{"compound": "GaInAs₂", "space_group": "R3m", "system": "-4.5% biaxial strain in the (0001) plane", "method": "DFT (PBE)", "unit cell dimension a [Å]": 4.034, "unit-cell parameter c [Å]": 42.48, "density ρ [g/cm^3]": 5.564, "mean nearest-neighbor separation [Å]": 2.514, "shortest Ga–X distance (X in the first shell) [Å]": 2.474, "longest Ga bond length in the first coordination shell [Å]": 2.490}
{"compound": "Sn₃Ge", "space_group": "C2/c", "method": "DFT (PBEsol)", "V/N [Å3/atom]": 25}
{"compound": "Pb₃S₂Se", "space_group": "P31m", "method": "PET-OMat-S (machine-learned potential)", "E_f [eV atom⁻¹]": -0.5}
{"compound": "MoSSe", "system": "2D sheet", "method": "DFT (r2SCAN)", "remark": "doubtful", "IP [eV]": 6.2}
{"compound": "WMoS2Te2", "space_group": "P-6m2", "system": "-4.5% uniaxial strain along [1-100]", "method": "rVV10", "unit cell dimension a [Å]": 3.289, "unit-cell parameter c [Å]": 13.54, "density ρ [g/cm^3]": 7.621, "mean nearest-neighbor separation [Å]": 2.577, "shortest Te–X distance (X in the first shell) [Å]": 2.713, "longest Te bond length in the first coordination shell [Å]": 2.743}
{"compound": "zinc-blende indium(III) phosphide", "method": "PBE+D3(BJ)", "compression modulus [GPa]": 65, "experiment": "bulk modulus 72.47 GPa"}
{"compound": "NbTaY₂O₈", "space_group": "C2", "system": "-1.5% uniaxial strain along [001]", "method": "DFT (PBEsol)", "hole effective mass m_h* harmonically averaged over directions [m_0]": 1.914, "E(ε) − E(0) [meV atom⁻¹]": 2.158, "uniaxial stress (tension positive) [GPa]": -3.817}
{"compound": "AgInO", "space_group": "Pma2", "system": "+1.6% uniaxial strain along [010], other dimensions held", "method": "optB88-vdW", "theoretical VBM–CBM gap [eV]": 0.0}
{"compound": "Zn₂CdSTe₂", "space_group": "Cm", "method": "Stillinger-Weber (force field)", "compression modulus [GPa]": 68}
{"compound": "Al₄As₃Bi", "space_group": "P3m1", "method": "SevenNet-l3i5+D3(BJ) (machine-learned potential)", "elastic tensor component C44 [GPa]": 19.05, "Poisson's ratio (Voigt–Reuss–Hill average)": 0.332, "polycrystalline longitudinal elastic wave velocity v_l [km s⁻¹]": 4.468, "transverse acoustic velocity v_T in polycrystalline form [km s⁻¹]": 2.242, "Debye temperature Θ_D from the average sound velocity [K]": 256.5}
{"compound": "AgAu₃Sb", "space_group": "P2/m", "method": "DFT (PBEsol)", "mean distance between the silver site and the 11 closest atoms [Å]": 3.043}
{"compound": "CaCdZnSe3", "space_group": "P3m1", "method": "DFT (PBEsol)", "density ρ [g/cm^3]": 4.487, "mean nearest-neighbor separation [Å]": 2.566, "unit cell dimension a [Å]": 4.256, "unit-cell parameter c [Å]": 10.73, "mean distance between the calcium site and the 4 closest atoms [Å]": 2.766}
{"compound": "WO3", "space_group": "P4/nmm", "method": "DFT-LDA", "E_f [eV atom⁻¹]": -2.5, "experiment": "WO3 (yellow, P21/c): formation enthalpy -840 kJ/mol (298 K)"}
{"compound": "AlGaN₂", "space_group": "P3m1", "system": "+2% biaxial strain in the (0001) plane", "method": "PBE+D3(BJ)", "theoretical lowest direct bandgap [eV]": 2.669}
{"compound": "TaHfC₂", "space_group": "R3̄m", "method": "PW91", "V/N [Å3/atom]": 12}
{"compound": "Ga₄Na", "space_group": "I4/mmm", "method": "DFT (r2SCAN)", "frequency of the lowest Γ-point optical mode (negative values denote imaginary frequencies) [1/cm]": 59.63}